First-principles data

| crystal | space group | functional | resistivity times mean free path along worst axis [×10⁻¹⁶ Ω m²] |
|---|---|---|---|
| tetragonal Sr<sub>2</sub>PtCu<sub>3</sub>Sn<sub>4</sub> intermetallic | P-4m2, no. 115 | DFT (r2SCAN) | 35.3 |